DFT results

At the r2SCAN+U level, MnSiO3 (Pnma) shows a heat of formation of -2.50 eV per atom. Experimentally, MnSiO3 (P-1) has a formation enthalpy of -302.5 kcal/mol (298 K, crystalline).

According to r2SCAN, Cs2InBi (P41) has a heat of formation of -0.42 eV per atom.

At the r2SCAN level, BaIn2As2 (R-3m) shows a heat of formation of -0.81 eV per atom.

According to r2SCAN, PaNiAsN (P4/nmm) has a heat of formation of -1.32 eV per atom.

At the r2SCAN+D4 level, Hg2AuSe2F (C2) shows a heat of formation of -0.54 eV per atom.

At the r2SCAN+rVV10 level, NaBaSb (Pnma) shows a heat of formation of -1.06 eV per atom.

At the r2SCAN level, LiFe3OsO8 (Cm) shows a heat of formation of -1.44 eV per atom.

At the r2SCAN level, Fe2RhAl2 (Cmmm) shows a heat of formation of -0.54 eV per atom.

At the r2SCAN+U level, MnMoO4 (I41md) shows a heat of formation of -1.98 eV per atom. As measured, MnMoO4 (C2/m) has a formation enthalpy of -284.8 kcal/mol (298 K, solution calorimetry).

According to r2SCAN, ScHf4N5 (I4/m) has a heat of formation of -1.99 eV per atom.

According to r2SCAN+U, gaspéite (nickel carbonate) has a heat of formation of -1.51 eV per atom. As measured, NiCO3 (R-3c) has a formation enthalpy of -162.7 kcal/mol, or -1.411 eV/atom (298 K).

At the r2SCAN level, Mn2FeAs (Cmcm) shows a heat of formation of -0.23 eV per atom.

At the r2SCAN level, GdMgPt (P-62m) shows a heat of formation of -0.97 eV per atom.

At the HSE06 level, Cs2Zn3O4 (C2/c) shows a heat of formation of -1.38 eV per atom.

At the r2SCAN level, Lu3Ni2CuAl3 (P-62m) shows a heat of formation of -0.57 eV per atom.

According to r2SCAN+rVV10, rhombohedral bismuth triiodide (R-3) has a heat of formation of -0.51 eV per atom. As measured, BiI3 (R-3) has a formation enthalpy of -0.389 eV/atom (298 K).